{"compound": "dissociation of adsorbed Al(N(CH3)2)F into Al(N(CH3)2)* and F* on Al-terminated γ-TiAl(110)", "method": "harmonic transition-state theory on optB88-vdW//rev-vdW-DF2", "remark": "the same calculation in rev-vdW-DF2 missed its lab check on barriers", "base-10 logarithm of the forward reaction rate constant in s⁻¹ at 200 °C": 2.4, "base-10 logarithm of the forward reaction rate constant in s⁻¹ at 300 °C": 4.2, "base-10 logarithm of the forward reaction rate constant in s⁻¹ at 400 °C": 5.4, "300 °C reverse rate constant per site at unit coverages, log10(k/s⁻¹)": 11.3}
{"compound": "reaction Ir(hfac)(CO)* → Ir(hfac)* + CO* on Ir(111)", "system": "hfac: hexafluoroacetylacetonate", "method": "harmonic transition-state theory on RPBE//rev-vdW-DF2", "base-10 logarithm of the forward reaction rate constant in s⁻¹ at 200 °C": 13.0, "base-10 logarithm of the forward reaction rate constant in s⁻¹ at 300 °C": 13.1, "base-10 logarithm of the forward reaction rate constant in s⁻¹ at 400 °C": 13.1, "300 °C reverse rate constant per site at unit coverages, log10(k/s⁻¹)": 0.5}
{"compound": "the reaction CH2NH2* → CHNH2* + H* on Al-terminated Al3Ti(110)", "method": "harmonic transition-state theory on RPBE//rev-vdW-DF2", "base-10 logarithm of the forward reaction rate constant in s⁻¹ at 200 °C": 0.9, "base-10 logarithm of the forward reaction rate constant in s⁻¹ at 300 °C": 3.0, "base-10 logarithm of the forward reaction rate constant in s⁻¹ at 400 °C": 4.4, "300 °C reverse rate constant per site at unit coverages, log10(k/s⁻¹)": 10.9}
{"compound": "reaction Al(N(CH3)2)2Cl* → Al(N(CH3)2)Cl* + N(CH3)2* on Al-terminated θ-CuAl2(001)", "method": "harmonic transition-state theory on optB88-vdW//rev-vdW-DF2", "remark": "the same calculation in rev-vdW-DF2 missed its lab check on barriers", "base-10 logarithm of the forward reaction rate constant in s⁻¹ at 200 °C": 8.5, "base-10 logarithm of the forward reaction rate constant in s⁻¹ at 300 °C": 9.4, "base-10 logarithm of the forward reaction rate constant in s⁻¹ at 400 °C": 10.0, "300 °C reverse rate constant per site at unit coverages, log10(k/s⁻¹)": 10.2, "log10 of the fraction of gas-phase collisions with the surface that lead to reaction at 300 °C": 0.0}
{"compound": "reaction between surface-bound Ta(NH2)I and one hydrogen adatom to give Ta(NH2) and HI, both adsorbed, on the N-terminated (10-11) face of epsilon-phase TaN", "method": "harmonic transition-state theory on optB88-vdW//rev-vdW-DF2", "remark": "the same calculation in rev-vdW-DF2 missed its lab check on barriers; only an estimate, as no saddle converged", "base-10 logarithm of the per-site forward rate constant in s⁻¹ at 200 °C and unit coverages": -13.4, "base-10 logarithm of the per-site forward rate constant in s⁻¹ at 300 °C and unit coverages": -8.8, "base-10 logarithm of the per-site forward rate constant in s⁻¹ at 400 °C and unit coverages": -5.7, "300 °C reverse rate constant per site at unit coverages, log10(k/s⁻¹)": 12.7}
{"compound": "transfer of the N(CH3)2 ligand from adsorbed Mo(N(CH3)2) to the Mo(110) surface, giving Mo* and N(CH3)2*", "method": "harmonic transition-state theory on rev-vdW-DF2", "remark": "this method missed its lab check on barriers", "base-10 logarithm of the forward reaction rate constant in s⁻¹ at 200 °C": 7.9, "base-10 logarithm of the forward reaction rate constant in s⁻¹ at 300 °C": 8.7, "base-10 logarithm of the forward reaction rate constant in s⁻¹ at 400 °C": 9.3, "300 °C reverse rate constant per site at unit coverages, log10(k/s⁻¹)": 7.3}
{"compound": "surface reaction AlH(acac)(ads) → AlH(ads) + acac(ads) on Al/Co-terminated CoAl(110)", "system": "acac: acetylacetonate", "method": "harmonic transition-state theory on rev-vdW-DF2", "remark": "this method missed its lab check on barriers; a much lower path may exist; an earlier saddle may be higher", "base-10 logarithm of the forward reaction rate constant in s⁻¹ at 200 °C": -8.7, "base-10 logarithm of the forward reaction rate constant in s⁻¹ at 300 °C": -5.1, "base-10 logarithm of the forward reaction rate constant in s⁻¹ at 400 °C": -2.6, "300 °C reverse rate constant per site at unit coverages, log10(k/s⁻¹)": 5.2}
{"compound": "surface reaction Ru(CH2CHCH2)* + O* = Ru* + CH2CHCH2O* on the (0001) facet of Ru", "method": "harmonic transition-state theory on RPBE//rev-vdW-DF2", "remark": "the saddle is only one stage's, and another may be higher; DFT didn't follow the whole path", "base-10 logarithm of the per-site forward rate constant in s⁻¹ at 200 °C and unit coverages": -12.9, "base-10 logarithm of the per-site forward rate constant in s⁻¹ at 300 °C and unit coverages": -8.5, "base-10 logarithm of the per-site forward rate constant in s⁻¹ at 400 °C and unit coverages": -5.4, "300 °C reverse rate constant per site at unit coverages, log10(k/s⁻¹)": 4.6}
{"compound": "Al(CH3)2Cl* → Al(CH3)Cl* + CH3* on Al/Ir-terminated IrAl(110)", "method": "harmonic transition-state theory on r2SCAN+rVV10//rev-vdW-DF2", "remark": "the same calculation in rev-vdW-DF2 missed its lab check on barriers; only an estimate, as no saddle converged", "base-10 logarithm of the forward reaction rate constant in s⁻¹ at 200 °C": 11.7, "base-10 logarithm of the forward reaction rate constant in s⁻¹ at 300 °C": 12.1, "base-10 logarithm of the forward reaction rate constant in s⁻¹ at 400 °C": 12.4, "300 °C reverse rate constant per site at unit coverages, log10(k/s⁻¹)": 9.4, "log10 of the fraction of gas-phase collisions with the surface that lead to reaction at 300 °C": 0.0}
{"compound": "splitting of CCCCC* into CCC* and C2* on the NbSi2(10-12) surface with silicon as the outermost layer", "method": "harmonic transition-state theory on rev-vdW-DF2", "remark": "this method missed its lab check on barriers; the surface itself rearranges", "base-10 logarithm of the forward reaction rate constant in s⁻¹ at 200 °C": 3.2, "base-10 logarithm of the forward reaction rate constant in s⁻¹ at 300 °C": 4.9, "base-10 logarithm of the forward reaction rate constant in s⁻¹ at 400 °C": 6.2, "300 °C reverse rate constant per site at unit coverages, log10(k/s⁻¹)": 1.4}
{"compound": "reaction (MeCp)* + O* → cyclo[C(CH2)CHCHCHCH]* + OH* on Rh(111)", "method": "harmonic transition-state theory on optB88-vdW//rev-vdW-DF2", "remark": "the same calculation in rev-vdW-DF2 missed its lab check on barriers; the barrier may be too low, as DFT didn't follow the whole path", "base-10 logarithm of the per-site forward rate constant in s⁻¹ at 200 °C and unit coverages": 2.1, "base-10 logarithm of the per-site forward rate constant in s⁻¹ at 300 °C and unit coverages": 4.0, "base-10 logarithm of the per-site forward rate constant in s⁻¹ at 400 °C and unit coverages": 5.3, "300 °C reverse rate constant per site at unit coverages, log10(k/s⁻¹)": 3.0}
{"compound": "splitting of surface-bound Zn(C2H5)(acac) into Zn(C2H5)* and acac* at Ni(111)", "system": "acac: acetylacetonate", "method": "harmonic transition-state theory on rev-vdW-DF2", "remark": "this method missed its lab check on barriers; no saddle was found on the path", "base-10 logarithm of the forward reaction rate constant in s⁻¹ at 200 °C": 12.8, "base-10 logarithm of the forward reaction rate constant in s⁻¹ at 300 °C": 13.0, "base-10 logarithm of the forward reaction rate constant in s⁻¹ at 400 °C": 13.1, "300 °C reverse rate constant per site at unit coverages, log10(k/s⁻¹)": 11.8, "log10 of the fraction of gas-phase collisions with the surface that lead to reaction at 300 °C": 0.0}
{"compound": "Ti(NH2)Br2(ad) → Ti(HBr)(NH)Br(ad) on TiN(100) (N/Ti-terminated)", "method": "harmonic transition-state theory on rev-vdW-DF2", "remark": "this method missed its lab check on barriers; probably too high; only an estimate, as no saddle converged", "base-10 logarithm of the forward reaction rate constant in s⁻¹ at 200 °C": -14.6, "base-10 logarithm of the forward reaction rate constant in s⁻¹ at 300 °C": -9.4, "base-10 logarithm of the forward reaction rate constant in s⁻¹ at 400 °C": -5.8, "common logarithm of the rate constant of the back reaction in s⁻¹ at 300 °C": 9.6}
{"compound": "H atom transfer from adsorbed CH3NCCH2 to the Si-terminated NiSi2(111) surface, leaving CH2CNCH2*", "method": "harmonic transition-state theory on r2SCAN+rVV10//rev-vdW-DF2", "remark": "the same calculation in rev-vdW-DF2 missed its lab check on barriers", "base-10 logarithm of the forward reaction rate constant in s⁻¹ at 200 °C": 1.4, "base-10 logarithm of the forward reaction rate constant in s⁻¹ at 300 °C": 3.3, "base-10 logarithm of the forward reaction rate constant in s⁻¹ at 400 °C": 4.7, "300 °C reverse rate constant per site at unit coverages, log10(k/s⁻¹)": 7.9, "log10 of the fraction of gas-phase collisions with the surface that lead to reaction at 300 °C": 0.0}
{"compound": "CH2NH2(ads) → CHNH2(ads) + H(ads) on C54-TiSi2(131) (Si/Ti termination, a < b < c)", "method": "harmonic transition-state theory on optB88-vdW//rev-vdW-DF2", "remark": "the same calculation in rev-vdW-DF2 missed its lab check on barriers", "base-10 logarithm of the forward reaction rate constant in s⁻¹ at 200 °C": 4.5, "base-10 logarithm of the forward reaction rate constant in s⁻¹ at 300 °C": 6.0, "base-10 logarithm of the forward reaction rate constant in s⁻¹ at 400 °C": 7.0, "300 °C reverse rate constant per site at unit coverages, log10(k/s⁻¹)": 6.2}
{"compound": "dissociation of Mo(HCl)NCl4* into MoNCl4* and HCl* on Mo/N-terminated β-Mo2N(001)", "method": "harmonic transition-state theory on rev-vdW-DF2", "remark": "this method missed its lab check on barriers; only an estimate, as no saddle converged", "base-10 logarithm of the forward reaction rate constant in s⁻¹ at 200 °C": 10.6, "base-10 logarithm of the forward reaction rate constant in s⁻¹ at 300 °C": 11.0, "base-10 logarithm of the forward reaction rate constant in s⁻¹ at 400 °C": 11.3, "300 °C reverse rate constant per site at unit coverages, log10(k/s⁻¹)": 7.7}